Relaxed structures from a DFT study of interstitial O near the interface of amorphous SiO2 on amorphous InGaZnO4 (model 2)

They can include metastable forms and reference structures, such as a clean host or a free molecule. Learned potentials proposed many of the starting structures, and made any amorphous part.

A periodic cell (Ga20In20O151Si35Zn20), relaxed in r2SCAN:
246
Lattice="11 0 0 0 11 0 0 0 26.7144" pbc="T T T"
O 6.741 1.416 0.084
In 8.471 5.785 0.148
In 0.027 8.94 0.123
O 3.549 9.04 0.138
O 7.319 3.873 0.522
Zn 10.708 3.379 0.575
O 6.704 6.821 0.746
Zn 5.843 0.035 1.018
O 6.735 9.377 0.966
O 9.817 10.443 1.018
Ga 2.538 10.508 1.109
Zn 2.685 7.546 1.239
O 9.696 7.692 1.241
Zn 2.364 2.531 1.735
O 3.943 6.21 1.686
O 4.189 0.024 1.842
O 1.465 9.141 1.809
O 9.72 2.522 2.018
O 1.072 4.072 1.966
O 1.584 0.841 2.115
O 9.06 5.294 2.146
In 8.484 9.172 2.27
Zn 10.485 0.726 2.375
Zn 10.675 6.506 2.414
In 7.911 3.397 2.601
In 5.705 6.611 2.606
O 3.595 3.309 2.911
O 1.468 6.81 2.923
In 2.8 5.191 3.175
O 6.601 1.953 3.32
O 7.457 7.606 3.459
Ga 4.542 10.22 3.509
O 8.927 10.781 3.521
In 10.981 3.519 3.668
O 6.734 5.024 3.651
Ga 1.622 8.542 3.654
O 3.523 8.706 3.703
O 6.349 10.163 3.751
Ga 8.468 5.945 3.892
Zn 4.821 2.368 4.015
Zn 1.901 0.78 4.218
O 0.192 1.605 4.312
Ga 7.352 0.635 4.419
O 4.417 6.219 4.416
O 10.041 6.755 4.438
O 3.827 0.608 4.489
O 9.138 4.084 4.454
O 0.909 9.97 4.612
O 1.518 4.587 5.042
Zn 10.092 0.095 5.131
Zn 6.865 8.656 5.116
Ga 5.707 5.108 5.337
O 1.785 7.736 5.546
Ga 3.712 7.68 5.46
O 8.616 1.327 5.63
O 4.547 3.609 5.586
O 5.006 9.003 5.952
Ga 2.739 3.591 6.122
In 0.246 6.274 6.101
O 6.645 6.71 6.112
O 8.279 9.557 6.102
O 6.15 0.949 6.221
O 2.403 1.766 6.35
In 9.041 3.223 6.421
O 7.024 4.203 6.417
In 4.252 0.099 6.522
Ga 1.073 9.454 6.464
O 10.972 10.95 6.926
O 3.986 6.655 7.04
O 9.546 5.288 7.136
Zn 7.84 0.363 7.271
Zn 6.142 2.664 7.269
Ga 7.723 5.771 7.322
O 2.673 9.859 7.266
Ga 0.886 1.455 7.422
O 10.886 2.994 7.438
O 10.855 8.301 7.442
Zn 5.571 7.748 7.482
Ga 9.039 8.82 7.57
O 2.797 4.104 7.883
O 8.039 2.246 8.127
O 1.063 6.084 8.176
O 8.187 7.385 8.347
Ga 2.965 5.934 8.36
O 4.411 0.604 8.595
Zn 10.993 4.496 8.671
O 8.365 10.11 8.781
Zn 3.319 2.49 8.854
O 5.392 3.05 9.002
O 1.65 1.409 9.107
O 7.177 5.229 9.072
O 5.413 8.725 9.055
Ga 0.651 7.803 9.217
In 3.534 9.698 9.172
O 2.564 7.738 9.552
Ga 8.59 2.694 9.805
O 4.143 5.734 9.823
Ga 8.7 6.168 9.81
Ga 5.637 4.632 9.92
O 0.49 9.558 10.04
Zn 9.832 10.57 10.001
O 9.483 4.378 10.149
O 9.944 1.502 10.191
O 10.32 7.054 10.231
In 7.031 8.957 10.294
In 5.255 1.333 10.431
Ga 0.679 1.995 10.527
O 3.672 2.638 10.84
O 1.038 3.814 10.84
O 7.341 2.163 11.096
Ga 3.687 7.084 11.13
O 3.496 10.589 11.059
O 7.876 7.13 11.172
O 6.098 10.627 11.324
O 8.733 9.748 11.52
Ga 2.739 3.921 11.657
In 1.567 10.122 11.734
O 5.896 4.744 11.753
Zn 10.577 4.688 11.904
O 5.293 7.866 11.869
O 0.911 1.108 12.108
O 2.972 5.693 12.244
In 9.662 7.955 12.232
O 2.703 8.275 12.284
In 7.656 0.419 12.423
Zn 6.925 3.398 12.668
In 6.687 6.423 12.764
In 4.402 9.653 12.763
O 10.776 6.311 12.852
Zn 1.463 7.055 13.172
O 0.299 9.078 13.301
O 2.617 3.42 13.434
O 6.202 1.839 13.488
O 8.09 4.751 13.516
O 10.356 3.482 13.613
O 8.998 0.774 13.848
O 8.166 7.602 13.823
O 2.443 10.507 13.798
In 0.967 2.116 13.894
O 5.6 10.483 14.213
In 3.473 5.091 14.263
O 5.291 6.226 14.415
Si 1.137 9.871 14.48
Si 9.185 4.124 14.567
Si 5.63 1.003 14.764
O 0.173 0.088 15.005
Si 9.529 0.027 15.144
O 2.178 6.514 15.092
O 4.177 1.562 15.24
Si 8.175 8.142 15.345
O 8.944 9.548 15.324
O 8.303 3.072 15.44
O 4.037 8.252 15.604
O 1.656 2.487 15.744
O 9.866 5.053 15.735
Si 5.31 7.251 15.705
O 6.615 8.157 15.807
O 1.441 8.931 15.754
Si 2.532 7.788 16.05
O 6.614 1.181 16.06
Si 3.183 2.433 16.145
O 3.889 4.01 16.173
O 9.204 0.835 16.5
Si 7.995 1.903 16.505
O 8.911 7.292 16.491
O 5.104 6.248 16.963
Si 9.411 5.877 17.058
Si 4.659 4.775 17.441
O 2.572 7.558 17.637
O 3.196 1.969 17.683
O 5.92 3.922 17.897
O 8.225 5.127 17.867
O 7.989 2.48 18.018
O 10.563 6.181 18.156
O 0.765 0.821 18.413
Si 7.416 3.897 18.523
O 3.648 4.88 18.672
Si 2.041 1.804 18.793
Si 2.571 7.965 19.202
O 9.885 9.804 19.246
O 1.426 3.228 19.252
O 2.991 9.499 19.48
Si 10.864 0.087 19.557
Si 10.86 6.578 19.705
O 1.11 7.593 19.76
O 2.895 1.118 19.993
O 3.621 7.088 20.042
O 7.418 3.994 20.136
Si 3.815 5.501 20.167
O 9.926 1.156 20.358
O 9.678 7.444 20.427
O 0.163 5.191 20.508
Si 9.292 9.013 20.579
O 0.953 10.547 20.641
Si 2.552 10.643 20.552
Si 1.289 4.026 20.654
O 5.29 5.345 20.738
O 7.691 9.094 20.896
O 2.69 4.754 21.05
Si 6.535 4.561 21.379
Si 9.413 0.598 21.8
O 0.99 2.889 21.766
O 9.811 9.977 21.839
O 7.792 0.568 21.904
O 3.143 10.524 22.025
Si 7.202 10.049 22.144
O 5.896 3.335 22.217
O 5.607 9.976 22.174
O 7.366 5.587 22.295
O 10.09 1.493 22.961
Si 4.409 10.675 22.996
Si 0.51 2.267 23.166
O 4.88 1.179 23.337
O 9.618 4.962 23.412
O 8.986 7.438 23.499
Si 5.308 2.709 23.567
Si 8.316 5.929 23.568
O 7.705 9.662 23.638
O 1.475 1.229 23.975
O 3.947 3.434 24.137
O 0.514 3.479 24.223
O 0.89 6.04 24.262
Si 8.78 8.756 24.424
O 4.007 9.96 24.378
Si 10.782 4.873 24.508
O 6.452 2.941 24.705
O 3.154 7.434 24.723
O 7.615 5.682 24.972
O 10.049 9.598 25
Si 2.035 6.429 25.334
Si 4.008 8.677 25.353
O 5.555 8.215 25.456
Si 1.325 1.252 25.607
O 7.49 0.679 25.726
Si 3.459 3.602 25.67
O 8.113 8.216 25.813
O 2.738 5.03 25.857
Zn 9.361 0.406 26.105
O 10.86 1.719 26.133
O 10.265 4.851 26.063
O 2.429 2.398 26.207
O 1.652 10.792 26.2
Si 6.338 3.014 26.307
O 4.766 3.347 26.632
O 1.299 7.199 26.554
Si 6.693 8.176 26.571

A periodic cell (Ga20In20O151Si35Zn20), relaxed in r2SCAN:
246
Lattice="11 0 0 0 11 0 0 0 26.7144" pbc="T T T"
In 8.371 5.768 0.073
In 10.92 9.002 0.124
O 6.806 1.431 0.245
O 3.631 8.99 0.188
Zn 8.772 1.121 0.363
O 7.33 3.887 0.535
Zn 10.494 3.608 0.692
O 6.675 6.861 0.738
Zn 5.779 0.051 0.943
O 6.784 9.441 0.868
O 9.65 10.538 1.017
Ga 2.562 10.497 1.119
Zn 2.655 7.526 1.21
O 9.689 7.812 1.367
Zn 2.254 2.556 1.676
O 3.922 6.188 1.699
O 1.417 9.171 1.77
O 4.187 0.025 1.863
O 9.536 2.383 1.951
O 0.94 4.064 1.987
O 1.583 0.829 2.129
O 9.062 5.299 2.093
In 8.422 9.227 2.317
Zn 10.549 0.686 2.445
Zn 10.666 6.539 2.393
In 7.849 3.417 2.643
In 5.678 6.637 2.594
O 1.464 6.826 2.912
O 3.433 3.277 2.966
In 2.792 5.215 3.205
O 6.561 1.996 3.421
O 7.421 7.614 3.462
Ga 4.552 10.22 3.515
O 6.718 5.051 3.645
Ga 1.603 8.568 3.62
O 8.913 10.809 3.576
O 3.505 8.718 3.69
In 10.999 3.551 3.769
Ga 8.461 5.968 3.846
O 6.361 10.163 3.751
Zn 4.756 2.38 3.999
Zn 1.913 0.805 4.226
O 0.176 1.609 4.293
O 9.115 4.08 4.434
O 4.402 6.233 4.419
O 10.03 6.74 4.435
O 3.833 0.601 4.505
Ga 7.33 0.655 4.467
O 0.903 9.989 4.599
O 1.495 4.614 5.069
Zn 6.855 8.656 5.131
Zn 10.071 0.101 5.161
Ga 5.693 5.121 5.338
Ga 3.683 7.694 5.453
O 1.76 7.751 5.534
O 4.523 3.63 5.579
O 8.613 1.344 5.671
O 4.989 9.007 5.942
Ga 2.727 3.602 6.133
In 0.215 6.306 6.121
O 6.618 6.717 6.125
O 8.268 9.556 6.112
O 6.154 0.934 6.246
O 2.372 1.778 6.325
In 9.017 3.242 6.437
O 7.005 4.21 6.414
Ga 1.066 9.457 6.449
In 4.254 0.087 6.527
O 10.969 10.949 6.928
O 3.953 6.664 7.031
O 9.523 5.295 7.137
Zn 7.841 0.373 7.303
Zn 6.134 2.664 7.269
Ga 7.703 5.78 7.326
O 2.663 9.859 7.262
Ga 0.873 1.461 7.419
O 10.876 3.003 7.431
O 10.843 8.302 7.436
Zn 5.538 7.747 7.481
Ga 9.026 8.822 7.578
O 2.778 4.106 7.895
O 8.022 2.26 8.143
O 1.045 6.085 8.18
Ga 2.948 5.941 8.362
O 8.175 7.388 8.356
O 4.393 0.608 8.593
Zn 0.005 4.484 8.689
O 8.357 10.111 8.79
Zn 3.311 2.489 8.856
O 5.377 3.051 8.998
O 5.397 8.732 9.047
O 1.641 1.41 9.099
O 7.17 5.226 9.072
Ga 0.639 7.804 9.216
In 3.516 9.7 9.172
O 2.552 7.734 9.546
Ga 8.582 2.692 9.82
O 4.144 5.74 9.811
Ga 8.695 6.16 9.809
Ga 5.63 4.63 9.917
O 0.479 9.56 10.03
Zn 9.815 10.566 10.02
O 9.939 1.498 10.186
O 9.475 4.374 10.156
O 10.311 7.054 10.231
In 7.016 8.941 10.292
In 5.252 1.333 10.426
Ga 0.673 1.985 10.525
O 3.663 2.629 10.839
O 1.027 3.809 10.824
O 7.331 2.15 11.102
Ga 3.682 7.077 11.124
O 3.48 10.584 11.057
O 7.867 7.117 11.17
O 6.08 10.618 11.307
O 8.714 9.733 11.523
Ga 2.727 3.911 11.652
O 5.889 4.732 11.749
In 1.554 10.112 11.728
Zn 10.566 4.671 11.909
O 5.288 7.86 11.858
O 0.906 1.1 12.106
O 2.968 5.681 12.234
In 9.652 7.943 12.232
O 2.694 8.262 12.274
In 7.62 0.394 12.436
Zn 6.922 3.389 12.669
O 10.768 6.298 12.848
In 6.681 6.409 12.758
In 4.387 9.641 12.756
Zn 1.458 7.035 13.16
O 0.293 9.069 13.285
O 2.603 3.408 13.425
O 6.18 1.841 13.486
O 8.089 4.734 13.517
O 10.353 3.464 13.608
O 8.982 0.735 13.842
O 8.159 7.581 13.817
O 2.442 10.489 13.792
In 0.964 2.099 13.898
O 5.607 10.477 14.183
In 3.47 5.073 14.254
O 5.285 6.215 14.4
Si 1.134 9.854 14.468
Si 9.185 4.106 14.567
Si 5.62 0.991 14.757
O 0.172 0.074 14.987
O 2.17 6.495 15.073
Si 9.529 10.991 15.133
O 4.167 1.533 15.247
Si 8.162 8.117 15.341
O 8.971 9.501 15.321
O 8.312 3.043 15.433
O 4.023 8.244 15.569
O 1.656 2.472 15.746
O 9.869 5.035 15.732
Si 5.3 7.249 15.684
O 1.426 8.908 15.738
O 6.596 8.169 15.779
O 6.614 1.15 16.043
Si 2.524 7.77 16.029
Si 3.182 2.42 16.15
O 3.893 3.996 16.155
O 9.205 0.795 16.487
Si 7.999 1.864 16.487
O 8.848 7.241 16.494
O 5.096 6.247 16.942
Si 9.422 5.855 17.062
Si 4.677 4.763 17.416
O 2.58 7.536 17.611
O 3.205 1.976 17.692
O 5.96 3.92 17.821
O 8.293 5.069 17.914
O 7.991 2.423 18.001
O 10.592 6.226 18.119
O 0.788 0.826 18.433
Si 7.43 3.843 18.503
O 3.684 4.846 18.66
Si 2.064 1.804 18.818
Si 2.615 7.954 19.173
O 1.448 3.222 19.283
O 9.9 9.826 19.265
O 3.03 9.493 19.43
Si 10.9 0.087 19.585
Si 10.885 6.6 19.677
O 1.166 7.575 19.757
O 2.929 1.108 20.006
O 3.7 7.085 19.98
O 7.376 3.874 20.109
Si 3.841 5.495 20.146
O 9.987 1.161 20.408
O 9.713 7.464 20.406
O 0.145 5.202 20.468
Si 2.605 10.615 20.534
Si 9.33 9.025 20.605
O 1.008 10.517 20.636
Si 1.288 4.067 20.655
O 5.29 5.271 20.75
O 2.678 4.819 21.029
O 7.742 9.1 20.974
Si 6.534 4.466 21.362
O 0.99 2.995 21.817
Si 9.489 0.593 21.855
O 9.886 9.973 21.857
O 7.869 0.563 21.991
O 3.24 10.439 21.982
O 7.42 5.484 22.215
O 5.937 3.27 22.264
O 5.711 9.957 22.324
Si 7.304 10.039 22.255
O 10.182 1.486 22.999
Si 4.439 10.647 23.025
Si 0.554 2.323 23.201
O 4.825 1.175 23.353
O 9.645 4.893 23.43
O 8.904 7.34 23.403
Si 8.306 5.826 23.521
Si 5.336 2.672 23.618
O 7.876 9.666 23.731
O 1.62 1.302 23.912
O 4.021 3.481 24.176
O 0.939 6.016 24.236
O 0.543 3.464 24.343
Si 8.908 8.61 24.408
O 3.998 9.967 24.411
Si 10.804 4.888 24.536
O 3.175 7.447 24.733
O 6.47 2.769 24.782
O 7.545 5.58 24.895
O 10.33 9.144 24.882
Si 2.037 6.459 25.338
O 5.606 8.251 25.402
Si 4.037 8.672 25.372
Si 1.529 1.256 25.529
Si 3.524 3.671 25.702
O 8.179 8.104 25.806
O 2.782 5.082 25.886
O 9.913 2.259 25.959
O 10.266 5.048 26.074
O 1.923 10.843 26.145
O 0.036 1.334 26.22
O 2.47 2.473 26.213
Si 6.357 2.917 26.396
Si 6.732 8.197 26.53
O 1.29 7.214 26.553
O 4.799 3.364 26.681

A periodic cell (Ga20In20O151Si35Zn20), relaxed in r2SCAN:
246
Lattice="11 0 0 0 11 0 0 0 26.7144" pbc="T T T"
In 8.387 5.791 0.064
In 0.009 9.087 0.071
Zn 9.049 1.218 0.221
O 6.994 1.469 0.169
O 3.562 9.133 0.193
O 7.272 3.957 0.513
Zn 10.738 3.596 0.642
O 6.69 6.916 0.734
O 6.869 9.511 0.893
Zn 5.925 0.18 1.01
O 9.771 10.61 0.989
Ga 2.556 10.591 1.125
Zn 2.7 7.642 1.287
O 9.765 7.878 1.322
Zn 2.381 2.612 1.722
O 3.963 6.284 1.699
O 4.25 0.111 1.815
O 9.557 2.461 1.794
O 1.457 9.246 1.832
O 1.036 4.135 2.04
O 9.074 5.371 2.078
O 1.64 0.918 2.17
In 8.521 9.274 2.284
Zn 10.576 0.779 2.45
Zn 10.713 6.593 2.355
In 7.894 3.466 2.58
In 5.726 6.689 2.599
O 3.556 3.379 2.967
O 1.491 6.885 2.951
In 2.834 5.287 3.193
O 6.607 2.033 3.369
O 7.474 7.671 3.454
Ga 4.566 10.298 3.474
O 8.943 10.865 3.545
O 6.752 5.093 3.638
Ga 1.627 8.636 3.65
O 3.537 8.79 3.713
In 0.06 3.645 3.804
Ga 8.493 6.013 3.829
O 6.37 10.219 3.753
Zn 4.819 2.424 4.02
Zn 1.921 0.874 4.279
O 0.16 1.674 4.258
Ga 7.36 0.7 4.438
O 9.141 4.102 4.398
O 4.437 6.287 4.422
O 10.068 6.762 4.424
O 3.862 0.659 4.503
O 0.918 10.055 4.63
O 1.542 4.674 5.084
Zn 6.883 8.706 5.112
Zn 10.089 0.127 5.155
Ga 5.728 5.164 5.326
Ga 3.714 7.742 5.46
O 1.789 7.811 5.549
O 4.566 3.668 5.603
O 8.632 1.371 5.657
O 5.033 9.035 5.969
Ga 2.763 3.645 6.134
In 0.243 6.36 6.119
O 6.648 6.753 6.119
O 8.306 9.593 6.097
O 6.176 0.983 6.229
O 2.354 1.828 6.278
In 9.029 3.273 6.411
O 7.039 4.245 6.401
In 4.304 0.091 6.516
Ga 1.082 9.505 6.471
O 10.974 10.991 6.94
O 3.969 6.695 7.033
O 9.546 5.331 7.123
Zn 7.859 0.411 7.291
Zn 6.144 2.709 7.254
Ga 7.73 5.814 7.317
O 2.688 9.902 7.262
Ga 0.883 1.505 7.41
O 10.881 3.04 7.414
O 10.858 8.335 7.437
Zn 5.57 7.759 7.487
Ga 9.039 8.856 7.575
O 2.799 4.132 7.898
O 8.034 2.291 8.13
O 1.056 6.109 8.174
Ga 2.961 5.971 8.362
O 8.192 7.421 8.359
O 4.423 0.617 8.587
Zn 10.992 4.52 8.667
O 8.359 10.141 8.784
Zn 3.335 2.515 8.857
O 5.392 3.07 8.989
O 1.666 1.441 9.078
O 7.176 5.258 9.057
O 5.409 8.727 9.062
Ga 0.647 7.819 9.217
In 3.537 9.71 9.167
O 2.56 7.748 9.545
Ga 8.59 2.699 9.813
O 4.149 5.753 9.814
Ga 8.701 6.175 9.81
Ga 5.641 4.65 9.904
O 0.482 9.573 10.02
Zn 9.819 10.58 10.022
O 9.479 4.385 10.145
O 9.954 1.512 10.162
O 10.32 7.062 10.231
In 7.036 8.95 10.286
In 5.274 1.34 10.416
Ga 0.689 1.991 10.508
O 3.683 2.629 10.837
O 1.04 3.809 10.828
O 7.34 2.14 11.098
Ga 3.688 7.073 11.134
O 3.481 10.579 11.055
O 7.869 7.12 11.175
O 6.081 10.615 11.309
O 8.721 9.733 11.521
Ga 2.739 3.906 11.652
O 5.894 4.73 11.736
In 1.557 10.098 11.722
Zn 10.57 4.665 11.897
O 5.287 7.851 11.88
O 0.905 1.085 12.081
O 2.978 5.67 12.246
In 9.653 7.937 12.239
O 2.69 8.252 12.275
In 7.611 0.385 12.446
Zn 6.896 3.373 12.662
O 10.768 6.287 12.846
In 6.679 6.398 12.76
In 4.386 9.636 12.753
Zn 1.464 7.01 13.156
O 0.292 9.055 13.282
O 2.607 3.382 13.42
O 6.155 1.83 13.494
O 8.072 4.71 13.506
O 10.335 3.433 13.571
O 8.986 0.704 13.84
O 8.162 7.553 13.824
O 2.437 10.483 13.786
In 0.954 2.079 13.87
O 5.596 10.463 14.193
In 3.464 5.037 14.271
O 5.288 6.167 14.413
Si 9.171 4.066 14.539
Si 1.135 9.836 14.465
Si 5.598 0.977 14.768
O 0.168 0.046 14.994
O 2.169 6.47 15.071
Si 9.527 10.959 15.134
O 4.145 1.506 15.278
O 8.963 9.472 15.326
O 8.303 3.003 15.411
Si 8.173 8.078 15.352
O 4.033 8.207 15.579
O 1.613 2.453 15.724
O 9.86 4.99 15.701
Si 5.3 7.2 15.698
O 1.44 8.889 15.731
O 6.609 8.102 15.806
O 6.601 1.132 16.048
Si 2.527 7.742 16.027
Si 3.127 2.372 16.169
O 3.836 3.949 16.193
O 9.193 0.762 16.485
Si 7.994 1.836 16.479
O 8.894 7.212 16.494
Si 9.428 5.798 17.037
O 5.065 6.201 16.953
Si 4.66 4.713 17.426
O 2.566 7.5 17.61
O 3.08 1.875 17.696
O 5.956 3.865 17.773
O 8.274 5.045 17.888
O 8.005 2.401 17.992
O 10.629 6.093 18.082
O 0.617 0.809 18.524
Si 7.417 3.814 18.479
O 3.711 4.78 18.704
Si 1.943 1.747 18.836
Si 2.574 7.909 19.174
O 1.408 3.2 19.287
O 9.725 9.805 19.292
O 3.001 9.442 19.45
Si 10.866 6.512 19.636
Si 10.787 0.004 19.679
O 1.109 7.534 19.727
O 2.79 1.042 20.025
O 3.644 7.039 19.994
O 7.331 3.848 20.082
Si 3.844 5.461 20.177
O 9.614 7.331 20.272
O 0.15 5.162 20.494
Si 9.173 8.857 20.547
Si 2.508 10.541 20.547
O 0.921 10.332 20.623
O 9.978 1.042 20.659
Si 1.29 4.024 20.673
O 5.301 5.309 20.792
O 7.584 8.861 20.939
O 2.688 4.76 21.052
Si 6.528 4.44 21.359
O 7.692 0.326 21.838
O 1.01 2.936 21.831
O 9.748 9.701 21.845
Si 9.313 0.294 21.937
O 3.123 10.436 22.01
O 5.878 3.258 22.24
O 7.488 5.387 22.211
Si 7.13 9.822 22.202
O 5.542 9.753 22.334
Si 4.356 10.607 23.017
O 4.877 1.108 23.27
O 9.909 2.223 23.281
Si 0.553 2.533 23.308
O 9.864 0.749 23.418
O 9.758 4.932 23.44
O 8.912 7.305 23.383
Si 8.359 5.779 23.51
Si 5.306 2.623 23.591
O 7.765 9.551 23.68
O 1.367 1.342 24.052
O 3.957 3.36 24.173
O 0.831 3.746 24.323
O 0.95 6.246 24.318
Si 8.881 8.585 24.374
O 3.882 10.03 24.439
Si 10.899 5.039 24.56
O 6.451 2.771 24.738
O 3.274 7.455 24.828
O 7.602 5.524 24.883
O 10.279 9.17 24.853
Si 2.111 6.496 25.419
Si 4.035 8.762 25.417
O 5.616 8.426 25.468
Si 1.221 1.351 25.685
Si 3.48 3.595 25.703
O 8.175 8.078 25.785
O 2.807 5.056 25.881
O 10.301 5.023 26.086
O 10.807 1.947 26.198
O 2.409 2.436 26.282
O 1.543 10.885 26.276
Si 6.38 2.921 26.359
O 1.362 7.243 26.64
Si 6.767 8.269 26.558
O 4.786 3.256 26.652

A periodic cell (Ga20In20O151Si35Zn20), relaxed in r2SCAN:
246
Lattice="11 0 0 0 11 0 0 0 26.7144" pbc="T T T"
In 10.989 9.062 0.003
In 8.458 5.853 0.096
Zn 9.105 1.195 0.22
O 7.046 1.485 0.189
O 3.528 9.054 0.19
O 7.342 3.982 0.509
Zn 10.782 3.561 0.62
O 6.73 6.949 0.721
O 6.81 9.521 0.912
Zn 5.942 0.233 1.04
O 9.779 10.562 0.977
Ga 2.559 10.517 1.141
O 9.722 7.8 1.219
Zn 2.653 7.565 1.252
O 3.966 6.248 1.685
O 4.252 0.067 1.806
O 9.596 2.433 1.788
Zn 2.404 2.552 1.762
O 1.418 9.186 1.817
O 1.067 4.09 2.034
O 9.114 5.349 2.1
O 1.651 0.854 2.187
In 8.508 9.242 2.241
Zn 10.712 6.602 2.348
Zn 10.597 0.732 2.455
In 7.927 3.449 2.566
In 5.738 6.668 2.569
O 1.494 6.849 2.939
O 3.577 3.345 2.988
In 2.848 5.254 3.19
O 6.63 2.009 3.343
O 7.487 7.654 3.438
Ga 4.577 10.274 3.474
O 8.961 10.822 3.524
O 6.768 5.079 3.625
Ga 1.631 8.607 3.642
O 3.537 8.772 3.704
In 0.072 3.619 3.791
Ga 8.506 5.995 3.835
O 6.381 10.203 3.756
Zn 4.852 2.401 4.039
Zn 1.932 0.848 4.294
O 0.171 1.652 4.262
Ga 7.384 0.676 4.418
O 9.159 4.084 4.399
O 4.452 6.272 4.408
O 10.075 6.768 4.423
O 3.878 0.639 4.503
O 0.924 10.029 4.627
O 1.554 4.656 5.076
Zn 6.902 8.688 5.102
Zn 10.097 0.097 5.151
Ga 5.745 5.155 5.316
Ga 3.727 7.726 5.45
O 1.8 7.79 5.541
O 8.643 1.351 5.642
O 4.586 3.656 5.609
O 5.043 9.021 5.955
Ga 2.777 3.632 6.129
In 0.255 6.347 6.115
O 6.662 6.745 6.111
O 8.32 9.583 6.091
O 6.184 0.982 6.227
O 2.366 1.815 6.279
In 9.041 3.255 6.406
O 7.056 4.238 6.394
In 4.321 0.077 6.518
Ga 1.096 9.49 6.469
O 10.99 10.979 6.937
O 3.982 6.686 7.028
O 9.56 5.32 7.115
Zn 7.861 0.402 7.284
Zn 6.149 2.709 7.253
Ga 7.744 5.806 7.313
O 2.701 9.889 7.261
Ga 0.893 1.496 7.41
O 10.889 3.03 7.414
O 10.872 8.327 7.439
Zn 5.579 7.755 7.481
Ga 9.053 8.85 7.573
O 2.809 4.124 7.891
O 8.043 2.284 8.125
O 1.068 6.104 8.177
Ga 2.971 5.962 8.358
O 8.206 7.412 8.35
O 4.427 0.62 8.588
Zn 10.993 4.518 8.661
O 8.368 10.136 8.779
Zn 3.341 2.512 8.858
O 5.402 3.073 8.991
O 5.419 8.737 9.049
O 1.67 1.44 9.082
O 7.183 5.258 9.055
Ga 0.655 7.818 9.223
In 3.543 9.714 9.173
O 2.568 7.752 9.55
Ga 8.597 2.702 9.807
O 4.152 5.754 9.815
Ga 8.705 6.179 9.812
Ga 5.647 4.655 9.907
O 0.488 9.573 10.03
Zn 9.826 10.582 10.018
O 9.486 4.388 10.143
O 9.96 1.513 10.161
O 10.325 7.064 10.235
In 7.037 8.957 10.288
In 5.282 1.35 10.417
Ga 0.693 1.996 10.511
O 3.689 2.639 10.84
O 1.044 3.813 10.836
O 7.35 2.153 11.098
Ga 3.685 7.08 11.135
O 3.482 10.586 11.06
O 7.872 7.128 11.175
O 6.088 10.626 11.307
O 8.726 9.743 11.521
Ga 2.744 3.914 11.657
O 5.905 4.742 11.738
In 1.558 10.108 11.735
Zn 10.579 4.679 11.902
O 5.289 7.864 11.87
O 0.905 1.096 12.089
O 2.978 5.682 12.247
In 9.654 7.947 12.243
O 2.694 8.262 12.285
In 7.622 0.397 12.444
Zn 6.913 3.389 12.665
In 6.678 6.415 12.765
In 4.391 9.646 12.755
O 10.771 6.3 12.854
Zn 1.46 7.037 13.178
O 0.293 9.062 13.298
O 2.605 3.401 13.427
O 6.169 1.84 13.486
O 8.074 4.737 13.519
O 10.337 3.463 13.593
O 8.986 0.732 13.847
O 8.155 7.582 13.826
O 2.434 10.492 13.796
In 0.948 2.099 13.876
O 5.606 10.474 14.189
In 3.457 5.064 14.275
O 5.276 6.201 14.413
Si 1.131 9.852 14.481
Si 9.17 4.096 14.56
Si 5.606 0.99 14.759
O 0.163 0.064 15.002
O 2.167 6.492 15.097
Si 9.52 10.988 15.144
O 4.147 1.518 15.249
O 8.946 9.505 15.334
O 8.293 3.031 15.42
Si 8.164 8.106 15.356
O 4.026 8.228 15.615
O 1.622 2.468 15.726
O 9.85 5.013 15.735
Si 5.293 7.22 15.71
O 6.601 8.124 15.812
O 1.434 8.909 15.751
O 6.595 1.156 16.049
Si 3.143 2.389 16.149
Si 2.52 7.764 16.061
O 3.861 3.96 16.175
O 9.186 0.796 16.495
Si 7.983 1.867 16.49
O 8.887 7.243 16.497
O 5.07 6.208 16.958
Si 9.398 5.83 17.063
Si 4.639 4.729 17.436
O 2.551 7.534 17.647
O 3.114 1.9 17.678
O 5.912 3.884 17.867
O 8.222 5.081 17.888
O 7.979 2.437 18.001
O 10.566 6.137 18.141
O 0.672 0.748 18.42
Si 7.399 3.844 18.516
O 3.63 4.811 18.668
Si 1.949 1.733 18.784
O 1.352 3.165 19.244
Si 2.56 7.904 19.223
O 9.768 9.733 19.223
O 2.948 9.438 19.531
Si 10.76 0.009 19.563
Si 10.839 6.516 19.7
O 1.111 7.499 19.785
O 2.793 1.057 19.991
O 3.635 7.021 20.027
O 7.372 3.888 20.126
Si 3.79 5.43 20.166
O 9.805 1.116 20.302
O 9.654 7.379 20.404
O 0.101 5.122 20.502
Si 9.166 8.916 20.548
Si 1.238 3.973 20.642
O 0.855 10.461 20.637
Si 2.457 10.59 20.572
O 5.244 5.218 20.765
O 7.569 8.825 20.906
O 2.635 4.71 21.029
Si 6.505 4.442 21.386
O 7.421 0.342 21.513
Si 9.03 0.547 21.61
O 9.605 9.988 21.748
O 0.961 2.848 21.778
O 3.07 10.533 22.04
Si 7.047 9.844 22.095
O 5.906 3.222 22.257
O 7.359 5.463 22.269
O 5.465 9.692 22.301
O 9.156 1.623 22.853
Si 4.331 10.59 23.029
O 4.943 1.055 23.333
O 10.483 1.188 23.307
Si 0.694 2.309 23.259
O 8.818 7.429 23.342
O 9.659 5.015 23.405
Si 8.289 5.896 23.52
Si 5.353 2.586 23.618
O 7.738 9.724 23.578
O 1.702 1.359 24.113
O 4.005 3.321 24.21
O 0.589 3.566 24.235
O 0.962 6.079 24.267
Si 8.819 8.732 24.313
O 3.837 9.977 24.43
Si 10.821 4.947 24.498
O 6.508 2.785 24.751
O 3.235 7.398 24.803
O 10.25 9.262 24.785
O 7.601 5.667 24.935
Si 2.083 6.415 25.384
Si 3.992 8.707 25.403
O 5.575 8.388 25.456
Si 1.334 1.322 25.716
Si 3.542 3.567 25.743
O 8.134 8.269 25.739
O 2.801 4.998 25.88
O 10.282 4.947 26.048
O 10.898 1.888 26.206
O 1.584 10.835 26.282
O 2.486 2.411 26.358
Si 6.447 2.94 26.37
Si 6.74 8.305 26.539
O 1.314 7.183 26.584
O 4.856 3.273 26.682
